formula & symmetry & method & remark & total magnetic moment per atom [μB per atom] \\
\hline
AlMn$_3$LaN$_4$ & No. 10 & r²SCAN & - & 0.0 \\
NbTi$_2$O$_5$ & No. 2 & r²SCAN+U & the magnetic order is undecided & 0.1 \\
V$_3$FeS$_4$Cl$_4$ & No. 9 & r²SCAN+D4 & - & 0.1 \\
SrZnO2 & Pnma & r²SCAN+U & - & 0.0 \\
TiGd$_3$O$_6$ & No. 36 & r²SCAN+U & the magnetic order is undecided & 0.0 \\
Ga$_5$Co$_4$Mn$_3$ & No. 10 & r²SCAN & - & 1.2 \\
VSnO$_3$F & No. 14 & r²SCAN+rVV10 & the magnetic order is undecided & 0.3 \\
MoTa$_2$N$_5$ & No. 63 & r²SCAN & the magnetic order is undecided & 0.0 \\
GeV$_2$O$_7$ & No. 113 & r²SCAN+rVV10 & - & 0.0 \\
AlInSe$_2$S & No. 9 & r²SCAN+rVV10 & - & 0.0 \\
In$_2$Se$_3$ (indium sesquiselenide) & No. 9 & r²SCANh & - & 0.0 \\
TiFeB$_2$O$_6$ & No. 1 & r²SCAN+U & - & 0.0 \\
Al$_3$NiGe$_3$ & No. 65 & r²SCAN & - & 0.0 \\
Mo$_5$Si$_2$ & No. 15 & r²SCAN & - & 0.0 \\
WAl$_2$O$_6$ & No. 162 & HSE & - & 0.0 \\
CoReNb$_2$B$_3$ & No. 63 & r²SCAN & the magnetic order is undecided & 0.0 \\
Zr$_2$AlSe$_6$ & No. 166 & r²SCAN+rVV10 & the magnetic order is undecided & 0.1 \\
Ca3Hf2Ge & Pm & r²SCAN & the magnetic order is undecided & 0.0 \\
GaCoCr$_2$ & No. 10 & r²SCAN & - & 0.0 \\
CF$_4$ (perfluoromethane) & No. 15 & r²SCAN+rVV10 & - & 0.0 \\
Al$_2$Fe$_3$Y & No. 191 & r²SCAN & the magnetic order is undecided & 1.0 \\
CuLuO$_3$ & No. 62 & HSE & - & 0.0 \\
Ba$_3$BO$_3$Br$_3$ & No. 2 & r²SCAN+rVV10 & - & 0.0 \\
CrCaC & No. 194 & r²SCAN & the magnetic order is undecided & 0.0 \\
Ni$_3$Ba$_3$As$_4$ & No. 10 & r²SCAN & - & 0.0 \\
Ti$_4$RhN$_3$ & No. 194 & GGA-PBEsol & - & 0.0 \\
As$_2$Se$_3$ (diarsenic triselenide) & No. 12 & r²SCAN+D4 & - & 0.0 \\
Ti3N & P6222 & r²SCAN & - & 0.0 \\
Nb$_2$HfO$_7$ & No. 2 & r²SCAN+rVV10 & - & 0.0 \\
orthorhombic yttrium nickelate & - & r²SCAN & - & 0.2 \\
Fe$_2$CsP$_4$ & No. 139 & GGA-PBEsol & - & 0.0 \\
Ga$_3$BiO$_6$ & No. 15 & r²SCAN & - & 0.0 \\